Calculated properties

ordered Ge0.2Si0.8 in #12 by DFT-PBEsol (remark: without LO-TO splitting) -> highest optical phonon frequency at Γ 496 cm-1
InSc7 in #225 by DFT-r2SCAN -> crystallographic density Dx 3.670 g/cm^3, average nearest-neighbor distance 3.251 Å, lattice parameter a 9.195 Å, mean distance between the scandium site and the 12 closest atoms 3.251 Å
Ag2CaGe2 in #139, uniaxially strained by +2% along [110] by DFT-PBEsol -> DOS within ~0.2 eV of EF 0.290 states/eV per atom, strain energy per atom 1.263 meV/atom, applied uniaxial stress (σ > 0 for tension) 1.015 GPa
Sr2Au2InAg in P1 by HISS -> calculated E_gap 0.0 eV
germanium disulfide (GeS2) in #122, +1.5% equibiaxial strain in (001) by PET-OMat-S (machine-learned potential) -> strain energy per atom 0.514 meV/atom, average of the two in-plane principal stresses (tension taken as positive) 0.213 GPa
Ti3MoNi2 in P4/mmm by DFT-r2SCAN -> average volume per atom 14 Å3/atom
Ag2SrBaP2 in #164 by N12 -> min. optical phonon freq. at Γ (imag. as negative) 78.06 cm-1
silicon carbide (SiC) in #187, uniaxially strained by -1% along [0001] by evGW0@r2SCAN -> calculated E_gap 2.6 eV [observed: unstrained SiC (phase not stated): band gap 2.3 eV (298 K, one of two polymorphs)]
VCu2TeS3 in #8, +1.5% equibiaxial strain in (001) by HSE06+D3(BJ) -> calculated E_gap 0.0 eV
cubic CaZrF6 in Fm-3m, +1.6% biaxial strain in the (001) plane by DFT-r2SCAN -> crystallographic density Dx 2.546 g/cm^3, average nearest-neighbor distance 2.050 Å, shortest bond length from Ca to its first coordination sphere 2.242 Å, maximum first-shell bond length around calcium 2.308 Å, lattice strain perpendicular to the (001) planes -0.208 %
Ag2TeI4 in #87, (100) biaxial strain, ε∥ = +1.6%, ε⊥ = 0 by DFT-PBEsol -> strain energy per atom 1.608 meV/atom, average of the two in-plane principal stresses (tension taken as positive) 0.440 GPa
Zn2Pt3Ta in #123 by PET-OMat-S (machine-learned potential) (remark: without LO-TO splitting) -> highest optical phonon frequency at Γ 196 cm-1
SnGaKS4 in #82, +1.5% equibiaxial strain in (001) by TM -> calculated E_gap 2.6 eV [observed: unstrained SnGaKS4 (cubic, Pa-3): band gap 2.1 eV]
SnPdZr in #186 by PET-OMAD-S (machine-learned potential) -> heat of formation -0.8 eV/atom
Zr2TaS6 in #164, same cell size and shape as TaZr2Se6 by HSE06+D3(BJ) -> calculated E_gap 0.0 eV
hexagonal Ga2S3 in P61, -2% biaxial strain in the (0001) plane by DFT-PBEsol -> calculated Eg (direct) 1.753 eV [observed: unstrained Ga2S3 (α, monoclinic, Cc): optical gap 3.44 eV]